Simulation summary

We ran r2SCAN+rVV10//rev-vdW-DF2 on the reaction MoH2Cp2* + O* → MoH2(Cp)* + cyclo[CH(O)CHCHCHCH]* on Mo(110) precovered with 11.4 O per nm² (1.75 nm² of surface per periodic cell) (remark: the same calculation in rev-vdW-DF2 missed its lab check on clean surfaces' barriers; an adsorbate's ring lies on the surface, and has nearly left its metal; the layer rearranges into a lower form than its reference; the layer has a lower arrangement that the search missed; the barrier may be far too high, as the path may not begin at the reactant's lowest pose; the barrier may be too low, as DFT didn't follow the whole path; DFT didn't follow the whole path) and found that its activation barrier with respect to the separately adsorbed reactants is 2.22 eV. We ran r2SCAN+rVV10//rev-vdW-DF2 on the surface step RuCl4* + H* → RuCl3* + HCl* on an Ru(0001) slab carrying 11.8 preadsorbed H atoms per nm² (1.02 nm² of surface per periodic cell) (remark: the same calculation in rev-vdW-DF2 missed its lab check on clean surfaces' barriers; the barrier may be too high, as the path starts above the reactants' lowest state; the barrier may be too low, as DFT didn't follow the whole path; DFT didn't follow the whole path) and found that its activation barrier with respect to the separately adsorbed reactants is 2.55 eV. When the elementary step cyclo[CCCHCHCHCH]* + O* -> cyclo[CCCCHCHCH]* + OH* on the Rh(100) surface is calculated with optB88-vdW//rev-vdW-DF2 (remark: the same calculation in rev-vdW-DF2 missed its lab check), the activation barrier with respect to the separately adsorbed reactants is 1.24 eV. When the reaction IrCp(CO)2* + O* → IrCp(CO)* + CO2* on Ir(111) precovered with 5.0 O per nm² (1.61 nm² cell) is calculated with optB88-vdW//rev-vdW-DF2 (remark: the same calculation in rev-vdW-DF2 missed its lab check on clean surfaces' barriers; an adsorbate's ring lies on the surface, and has nearly left its metal), the activation barrier with respect to the separately adsorbed reactants is 1.59 eV. We ran rev-vdW-DF2 on the reaction ZrCp2Cl* + AlH3Cl* → ZrHCp2Cl* + AlH2Cl* on Al-terminated D023-ZrAl3(110) (remark: this method missed its lab check; the path may rise further; the barrier may be far too high, as the path may not begin at the reactant's lowest pose; only an estimate, as no saddle converged; further bonds break past the saddle) and found that its activation barrier with respect to the separately adsorbed reactants is 0.71 eV.